DFT results

rhombohedral La2CaSnO6 [R-3]
functional: DFT (PBEsol)
volume per atom: 14 Å³ per atom

trigonal ordered Ga0.25Al0.75As0.25Sb0.75 [P3m1]
functional: revM06
volume per atom: 27 Å³ per atom

trigonal B4NP2Sb [P3m1]
functional: MS-PBEl
volume per atom: 12 Å³ per atom

monoclinic LaCuSnS3 [P2_1/m]
functional: HSE06 hybrid DFT
remark: doubtful: this method may have relaxed the cell to another structure than the given one
volume per atom: 25 Å³ per atom

trigonal ordered Si0.5Ge0.5 [P3m1]
functional: DFT (PBEsol)
volume per atom: 21 Å³ per atom

tetragonal Ti5Ir3 [P4/mmm]
functional: r2SCAN meta-GGA
volume per atom: 15 Å³ per atom

trigonal Be3Sb2 [P-3m1]
functional: rSCAN
volume per atom: 17 Å³ per atom

Nb5Ag [Cmmm]
functional: DFT (PBEsol)
volume per atom: 17 Å³ per atom

tetragonal Cu2GaSi [P4/mmm]
functional: DFT (PBEsol)
volume per atom: 13 Å³ per atom

orthorhombic ordered Hf0.25Zr0.5Ti0.25N [Pmmm]
functional: DFT (PBEsol)
volume per atom: 11 Å³ per atom

rhombohedral ordered In0.2Ga0.8P0.6As0.4 [R3m]
functional: r2SCAN meta-GGA
volume per atom: 22 Å³ per atom

orthorhombic HfTaNi4Si4 [Cmmm], P = 10 GPa
functional: r2SCAN meta-GGA
volume per atom: 12 Å³ per atom